crystal & method & remark & electronic energy of reaction [eV] & reaction Gibbs energy at 200 °C with all gaseous species at partial pressures of 1 bar [eV] & reaction Gibbs energy at 300 °C with all gaseous species at partial pressures of 1 bar [eV] & reaction Gibbs energy at 400 °C with all gaseous species at partial pressures of 1 bar [eV] \\
\hline
W(C$_{6}$H$_{6}$)$_{2}$(g) + 6 O$_{2}$(g) → W(s) + 12 CO(g) + 6 H$_{2}$(g) & rev-vdW-DF2 & this method missed its lab check, putting depositions too far uphill & -11.30 & -20.80 & -22.46 & -24.12 \\